First-principles data

hydroxylated monoclinic HfO2(-111) surface (2.3 terminal OH/nm², 2.3 bridging OH/nm²), C atom (in C10H24N3W; bonded to N and 3 C; C-N 1.50 Å, C-C 1.53 to 1.54 Å) of the adsorbed product of the step O-H* + W(NtBu)2(NMe2)2 → O-W(NtBu)2(NMe2)* + HNMe2, areal coverage of 0.76 per square nanometer by r2SCAN ΔSCF on r2SCAN+rVV10 geometries (remark: its lab check passed, but had no case like this; the product may have lower forms) => core-level C 1s binding energy (from the vacuum level of the adsorbate-free surface, calibrated to one measured line) 290.58 eV
pristine iridium (111) substrate, C atom (in C7H9; bonded to 2 H and 2 C) of the adsorbed product of the step Ru(EtCp)2 → Ru(EtCp)* + EtCp*, areal coverage of 0.98 per square nanometer by r2SCAN ΔSCF on r2SCAN+rVV10 geometries (remark: its lab check passed, but had no case like this; the product may have lower forms) => core-level C 1s binding energy (from the Fermi level, calibrated to one measured line) 284.66 eV
hydroxylated monoclinic ZrO2(-111), with 4.5 bridging OH per nm², C atom (bonded to 3 C and Pt) of intact adsorbed Pt(MeCp)Me3, coverage 0.75 per nm² by HSE06 ΔSCF on r2SCAN+rVV10 geometries (remark: its lab check passed, but had no case like this) => core-level C 1s binding energy (from the vacuum level of the adsorbate-free surface, calibrated to one measured line) 289.87 eV
α-cristobalite SiO2(101) with 4.9 single silanols per nm², C atom (in C10H16, which has no bond to the surface; bonded to 3 C; one of 4 alike) of reacted Sr(C5Me5)2 (split into C10H15Sr (on O) and C10H16 (with H from the slab, with no bond to the surface)), coverage 0.61 per nm² by PBEsol ΔSCF on r2SCAN+rVV10 geometries (remark: its lab check passed, but had no case like this; other products may be lower) => core-level C 1s binding energy (from the vacuum level of the adsorbate-free surface, calibrated to one measured line) 289.67 eV